Calculated properties

Q: What does r2SCAN+rVV10 give for Sc3PN (space group Cmcm)?
A: The formation energy is -1.6 eV/atom.

Task: estimate the r2SCAN meta-GGA result for a GeMoTi(112) slab (space group No. 62).
Answer: work function 4.3 eV